Computed values

In experiments on HfS2 (CdI2 type, P-3m1), the electronic permittivity is 6.2 (in the basal plane, 298 K, infrared reflectance). r2SCAN+rVV10 and r2SCAN gives hafnium disulfide (space group P63/mmc) a Raman shift of the strongest line of 334 cm-1, a percentage contribution of the strongest mode to the total integrated Raman intensity of 70, a Raman efficiency of the strongest peak of 1600 ×10⁻⁹ per cm per sr, a Raman scattering efficiency integrated over the whole spectrum of 2300 ×10⁻⁹ per cm per sr and an average ion-clamped dielectric constant of 6.67. DFT (r2SCAN) predicts that Fe3UB2 (space group P6/mmm) has a Raman shift of the strongest line of 512 cm-1. r2SCAN+rVV10 and r2SCAN predicts that molybdenum dibromide dioxide (space group Cc) has a Raman shift of the strongest line of 226 cm-1, a percentage contribution of the strongest mode to the total integrated Raman intensity of 21, a Raman efficiency of the strongest peak of 5000 ×10⁻⁹ per cm per sr, a Raman scattering efficiency integrated over the whole spectrum of 24000 ×10⁻⁹ per cm per sr and an average ion-clamped dielectric constant of 5.32. DFT (r2SCAN) predicts that SnMg3SrN4 (space group Cm) has a Raman shift of the strongest line of 714 cm-1, a percentage contribution of the strongest mode to the total integrated Raman intensity of 15, a Raman efficiency of the strongest peak of 400 ×10⁻⁹ per cm per sr, a Raman scattering efficiency integrated over the whole spectrum of 2700 ×10⁻⁹ per cm per sr and an average ion-clamped dielectric constant of 5.68. DFT (r2SCAN) predicts that Ga2ZnSeS3 (space group P1) has a Raman shift of the strongest line of 215 cm-1, a percentage contribution of the strongest mode to the total integrated Raman intensity of 29, a Raman efficiency of the strongest peak of 670 ×10⁻⁹ per cm per sr, a Raman scattering efficiency integrated over the whole spectrum of 2300 ×10⁻⁹ per cm per sr and an average ion-clamped dielectric constant of 5.80. DFT (r2SCAN) gives monoclinic aluminum niobate (space group C2/m) a Raman shift of the strongest line of 927 cm-1, a percentage contribution of the strongest mode to the total integrated Raman intensity of 32, a Raman efficiency of the strongest peak of 320 ×10⁻⁹ per cm per sr, a Raman scattering efficiency integrated over the whole spectrum of 1000 ×10⁻⁹ per cm per sr and an average ion-clamped dielectric constant of 3.90. DFT (r2SCAN) gives MgCd2O3 (space group Cmc21) a Raman shift of the strongest line of 72 cm-1, a percentage contribution of the strongest mode to the total integrated Raman intensity of 14, a Raman efficiency of the strongest peak of 22 ×10⁻⁹ per cm per sr, a Raman scattering efficiency integrated over the whole spectrum of 160 ×10⁻⁹ per cm per sr and an average ion-clamped dielectric constant of 4.28. DFT (r2SCAN) gives CaLiSb (space group Pnma) a Raman shift of the strongest line of 266 cm-1, a percentage contribution of the strongest mode to the total integrated Raman intensity of 39, a Raman efficiency of the strongest peak of 1200 ×10⁻⁹ per cm per sr, a Raman scattering efficiency integrated over the whole spectrum of 3100 ×10⁻⁹ per cm per sr and an average ion-clamped dielectric constant of 9.03. DFT (r2SCAN) gives alpha-Ga4GeO8 (space group C2/m) a Raman shift of the strongest line of 149 cm-1, a percentage contribution of the strongest mode to the total integrated Raman intensity of 19, a Raman efficiency of the strongest peak of 22 ×10⁻⁹ per cm per sr, a Raman scattering efficiency integrated over the whole spectrum of 120 ×10⁻⁹ per cm per sr and an average ion-clamped dielectric constant of 3.62. r2SCAN+rVV10 and r2SCAN predicts that C16H14K2N6O5 (space group C2) has a Raman shift of the strongest line of 101 cm-1, a percentage contribution of the strongest mode to the total integrated Raman intensity of 10, a Raman efficiency of the strongest peak of 100 ×10⁻⁹ per cm per sr, a Raman scattering efficiency integrated over the whole spectrum of 1000 ×10⁻⁹ per cm per sr and an average ion-clamped dielectric constant of 2.68. DFT (r2SCAN) predicts that Al2BaSb2O7 (space group R32) has a Raman shift of the strongest line of 433 cm-1, a percentage contribution of the strongest mode to the total integrated Raman intensity of 26, a Raman efficiency of the strongest peak of 100 ×10⁻⁹ per cm per sr, a Raman scattering efficiency integrated over the whole spectrum of 380 ×10⁻⁹ per cm per sr and an average ion-clamped dielectric constant of 3.26. r2SCAN+rVV10 and r2SCAN gives Si2SeS3 (space group Cm) a Raman shift of the strongest line of 389 cm-1, a percentage contribution of the strongest mode to the total integrated Raman intensity of 38, a Raman efficiency of the strongest peak of 630 ×10⁻⁹ per cm per sr, a Raman scattering efficiency integrated over the whole spectrum of 1600 ×10⁻⁹ per cm per sr and an average ion-clamped dielectric constant of 4.11. In experiments on Ta2O5 (phase not stated), the electronic permittivity is 4.84 (from refractive index squared). DFT (r2SCAN) gives tantalum pentoxide (space group C2) a Raman shift of the strongest line of 726 cm-1, a percentage contribution of the strongest mode to the total integrated Raman intensity of 20, a Raman efficiency of the strongest peak of 170 ×10⁻⁹ per cm per sr, a Raman scattering efficiency integrated over the whole spectrum of 880 ×10⁻⁹ per cm per sr and an average ion-clamped dielectric constant of 5.49. DFT (r2SCAN) predicts that BaLa2PdO5 (space group P4/mbm) has a Raman shift of the strongest line of 167 cm-1, a percentage contribution of the strongest mode to the total integrated Raman intensity of 35, a Raman efficiency of the strongest peak of 220 ×10⁻⁹ per cm per sr, a Raman scattering efficiency integrated over the whole spectrum of 630 ×10⁻⁹ per cm per sr and an average ion-clamped dielectric constant of 5.24. r2SCAN+rVV10 and r2SCAN predicts that rubidium tetraphenylborate (space group I-42m) has a Raman shift of the strongest line of 117 cm-1, a percentage contribution of the strongest mode to the total integrated Raman intensity of 12, a Raman efficiency of the strongest peak of 130 ×10⁻⁹ per cm per sr, a Raman scattering efficiency integrated over the whole spectrum of 1100 ×10⁻⁹ per cm per sr and an average ion-clamped dielectric constant of 2.73. In the lab, Se (amorphous) shows an electronic permittivity of 6.6 (298 K). r2SCAN+rVV10 and r2SCAN gives Se (space group C2221) a Raman shift of the strongest line of 185 cm-1, a percentage contribution of the strongest mode to the total integrated Raman intensity of 40, a Raman efficiency of the strongest peak of 28000 ×10⁻⁹ per cm per sr, a Raman scattering efficiency integrated over the whole spectrum of 69000 ×10⁻⁹ per cm per sr and an average ion-clamped dielectric constant of 7.90.